Calculated properties

W3MoSe8 (P-6m2) (+2.4% biaxial strain in the (0001) plane, other dimensions held) was studied in GFN1-xTB (tight binding) (remark: doubtful: it relaxed to a cell whose proportions differ from the given one's by over 8%), where its lowest optical phonon at the zone centre (negative if imaginary) equals 12.58 cm⁻¹.
MgLi₂SiTe₄ (I4̄2m) (-1% uniaxial strain along [100]) was studied in r2SCAN0, where its computed band gap equals 3.10 eV.
Within HSE06, KBeSb (P6₃/mmc) (remark: without LO-TO splitting) is found to have a highest zone-center phonon frequency of 510 cm-1.
Within PBEsol, Pt2IBr3 (P1) is found to have a volume of 28.8 Å³/atom.
LaNi₂Ge₂ (I4/mmm) was studied in HSE06 (remark: without LO-TO splitting), where its highest zone-center phonon frequency equals 233 cm-1.
Within PBEsol, SrGe₅Te₆ (C2/m) (remark: doubtful) is found to have a mean electron effective mass of 0.11 m_e.
AlP (aluminium phosphide) (P4₂/mnm) was studied in r²SCAN, where its energy relative to the zinc blende structure equals 72.45 meV/atom.
TiMo₂GaC₂ (P6₃/mmc) was studied in PET-OMAD-S (machine-learned potential), where its shear modulus (Hill average) equals 117.5 GPa, its Young's modulus (Hill average) equals 297.6 GPa, its elastic constant C11 equals 356.0 GPa, its elastic constant C12 equals 129.5 GPa, its elastic constant C13 equals 153.4 GPa and its elastic constant C33 equals 323.8 GPa.
Cd₂Mg₂S₃Se (Pmm2) was studied in GW (G₀W₀@r2SCAN), where its computed smallest direct gap equals 3.188 eV.
Within r²SCAN, Ca2PtGaO6 (R-3) (at 16 GPa) is found to have a lattice constant a of 5.382 Å, a lattice constant c of 12.49 Å, a density of 7.009 g/cm³, a mean distance to the nearest neighbour of 1.977 Å, a shortest distance from Ga to its first shell of neighbours of 1.909 Å and a longest distance from Ga to its first shell of neighbours of 1.909 Å.
MnAl₁₂ (Im3̄) was studied in r²SCAN (remark: without LO-TO splitting), where its highest zone-center phonon frequency equals 387 cm-1.
Within r²SCAN, Ag₂Cu₂TiSe₄ (I4̄2m) (on the lattice of Ag2Cu2TiS4) is found to have a computed band gap of 1.51 eV.